Computed values

crystal  symmetry  case  functional  remark  result
orthorhombic Zr<sub>2</sub>TaGe<sub>6</sub>  C222, no. 21  (001) face, 13.9 Å film  r2SCAN+rVV10  -  work function 3.71 eV
Ca2CrN3  P-1  (100) surface, 9.4 Å film  r2SCAN meta-GGA  -  electron affinity 1.75 eV
Cu2Ni3Sn2  Cm  (010) surface, 3.9 Å film  DFT (PBEsol)  -  work function 4.53 eV
monoclinic Cs<sub>6</sub>Fe<sub>2</sub>O<sub>5</sub>  Cm, no. 8  -  PBEsol+U  -  largest spin moment on one atom 3.593 μB
Be2Hf  P6/mmm  Ti substituting for Hf, 1 in 12  PET-MAD-S 1.6 (machine-learned potential)  -  substitution energy 0.21 eV
monoclinic Zr<sub>6</sub>C<sub>3</sub>O<sub>2</sub>  C2/m, no. 12  (110) face, 4.7 Å film  HSE06 hybrid DFT  -  density of states within about 0.2 eV of the Fermi level 0.448 states/eV per atom
Pb2CdS3  Imm2  Se substituting for S (4-fold site), 1 in 15  revTPSS  -  calculated widest gap near the Fermi level 0.629 eV; calculated gap between filled and empty levels 0.629 eV
monoclinic ZrSe<sub>2</sub>Cl<sub>2</sub>  C2/m, no. 12  -  rev-vdW-DF2  -  volume 24.6 Å³ per atom
Ta2Ti3WRu6  Immm  -  PET-OMat-S (machine-learned potential)  -  formation energy -0.43 eV per atom
TiAl3-type TaPd<sub>3</sub>  -  -  BLYP  -  density of states within about 0.4 eV of the Fermi level 0.420 states/eV per atom
trigonal ordered Ge<sub>0.75</sub>Si<sub>0.25</sub>  P3m1, no. 156  B-for-Si substitution (site 1 of 4), 1 in 12  HSE06 hybrid DFT  -  calculated widest gap near the Fermi level 0.759 eV; calculated gap between filled and empty levels 0.000 eV
Ir<sub>4</sub>Zn<sub>5</sub>  -  (110) surface slab, about 11 Å thick ({100} on the underlying cubic axes), with Ga for the outermost Zn  HSE06 hybrid DFT  -  calculated band gap 0.00 eV
orthorhombic LaRh<sub>2</sub>P<sub>2</sub>  Cmme, no. 67  -  r2SCAN meta-GGA  -  density of states within about 0.4 eV of the Fermi level 0.497 states/eV per atom
tetragonal Zr<sub>4</sub>RhGa  I422, no. 97  -  DFT (PBEsol)  -  density of states within about 0.2 eV of the Fermi level 0.876 states/eV per atom; shear modulus (Hill average) 36.99 GPa; Young's modulus (Hill average) 101.4 GPa; elastic constant C11 190.6 GPa; elastic constant C12 109.2 GPa; elastic constant C13 97.87 GPa
tetragonal In<sub>3</sub>PAsSb  P-4m2, no. 115  -  r2SCAN meta-GGA  -  lattice constant a 4.379 Å; lattice constant c 18.54 Å
tetragonal SrMgZnGa<sub>2</sub>  I-4m2, no. 119  (100) face, 4.4 Å film  r2SCAN+D3(BJ)-ATM  doubtful  density of states within about 0.2 eV of the Fermi level 0.402 states/eV per atom